Calculations on the reaction Mo(CO)6 → Mo(CO)5* + CO* at a full inhibitor layer of butyltrihydroxysilane (bound by Si(nBu)(OH)3 → SiC4H11O3* + ½ H2; 5.6 per nm²) on bare TiN(100) slab (1.78 nm² cell) with r2SCAN+rVV10 (remark: not checked against measurements; a structure isn't fully relaxed; a surface atom is drawn up, over an unknown barrier; from a constrained structure, not a true saddle; its electronic state is in doubt) yield a ΔE_TS (vs. separated reactants) of 9.36 eV, an activation barrier from the adsorbed state of 9.68 eV and a ΔE_TS, inhibited minus uninhibited surface, each at its best site of 10.44 eV.
With transition-state theory on optB88-vdW//r2SCAN+rVV10, we obtain for bis(hexafluoroacetylacetonato)copper adsorbed on amorphous Si₃N₄ with 4.3 NH₂ and 4.3 NH per 100 Å² of surface (2.33 nm² cell) (remark: not checked against measurements; a lower, reacted state exists; one patch of a glass that a learned potential made; the slab has a lower form) an Arrhenius desorption activation energy of the intact molecule at 250 °C of 1.76 eV, a common logarithm of k_des in s⁻¹ for the molecularly adsorbed species leaving intact at 150 °C of -2.0, a common logarithm of k_des in s⁻¹ for the molecularly adsorbed species leaving intact at 250 °C of 2.0, a common logarithm of k_des in s⁻¹ for the molecularly adsorbed species leaving intact at 350 °C of 4.7 and a common logarithm of k_des in s⁻¹ for the molecularly adsorbed species leaving intact at 450 °C of 6.6.
Calculations on the reaction Co(C5H5)* + H2 → CoH(C5H5)* + H* (with that H on an atom that held the fragment) on a-HfO₂ (6.7 OH/nm²) bearing O-Co(C₅H₅)* formed by O-H* + Cp2Co → O-Co(C₅H₅)* + CpH (1.19 nm² cell) with r2SCAN+rVV10 (remark: not checked against measurements; one patch of a glass that a learned potential made; the precursor's own reaction is doubtful; the reference surface relaxed to a lower form) yield an activation barrier from the adsorbed state of 0.72 eV, a ΔE_TS (vs. separated reactants) of 0.65 eV and a reaction energy to the adsorbed products relative to the separated reactants (annealed surface) of 0.26 eV.
With transition-state theory on r2SCAN+rVV10, we obtain for the reaction Hf(NMe2)4 → Hf(NMe2)3* + NMe2* (Hf(NMe2)4 = tetrakis(dimethylamido)hafnium) at a full inhibitor layer of octylphosphonic acid (bound by OctPO3H2 → PC8H18O3* + ½ H2; 5.4 per nm²), less one molecule per cell, on pristine W(110) (1.48 nm² cell, gas at 10 Pa) (remark: not checked against measurements; a surface atom is drawn up, over an unknown barrier; from a constrained structure, not a true saddle; the inhibitors move aside, over an unknown barrier; the reference layer relaxed to a lower form; with estimated vibrations) a log10(ν / s⁻¹) of the reaction out of the adsorbed state at 250 °C of 8.2 and a log k (base 10, k in s⁻¹) for the surface reaction from the adsorbed state at 250 °C of -87.8.